compound; symmetry; method; result; lab value
MgAs2; I4122; PET-OMAD-S (machine-learned potential); "minimum optical phonon frequency ω_min at the Γ point (imaginary modes negative) 60.31 1/cm; Tr(κL)/3 at 300 K 3.006 W/m·K; lattice thermal conductivity perpendicular to the c axis at 300 K 2.530 W/m·K; phonon thermal conductivity along the c-axis at 300 K 3.959 W/m·K; κl,avg (300 K, no isotope scattering) 3.022 W/m·K"; -
O3SiZn ilmenite; -; r2SCAN+D3(BJ); "minimum optical phonon frequency ω_min at the Γ point (imaginary modes negative) 151.9 1/cm; one-third of the trace of the high-frequency dielectric tensor 3.527; long-wavelength index of refraction (isotropic average) 1.878; optical anisotropy Δn (ne − no) 0.023"; O3SiZn (amorphous): refractive index = 1.65 (at 589 nm)